crystal & space group & theory & remark & energy of mixing from BaTiO3 and BaNbO3 in the Pm-3m structure [meV/atom] \\
\hline
trigonal Ba$_3$Ti$_2$NbO$_9$ & P$\bar{3}$m1, No. 164 & RPBE & doubtful: it includes the strain energy of another functional's geometry & -19.45 \\